PBEsol, with HSE06's band energies predicts that Ca3Al2P4 (space group C2/c, No. 15) has an ambipolar mobility of 53 cm²/(V s). r2SCAN gives La3Co2Sn7 (space group Cmmm) a bulk modulus of 71 GPa.